First-principles data

Formula	Case	Functional	Remark	Lower limit of log10 of the uptake rate on H-terminated Si over that on SiO2 (250 °C)
H-terminated Si(100)-(2×1) (one H per dimer atom) vs. a-SiO2 (4.1 OH/nm²)	initial uptake of SnCl4 with no inhibitor, at 10 Pa precursor	transition-state theory on optB88-vdW//r2SCAN+rVV10 (no better than guessing on published processes)	r2SCAN+rVV10 missed its lab check on sticking probabilities; first steps on ideal surfaces, not a film's selectivity; one patch of a glass that a learned potential made; the limits are for a further step that takes 1 s or no time; the slab has a lower form; this approach missed its lab check on selectivity; uptake on H-terminated Si is rough; uptake on SiO2 may be too low	-5.3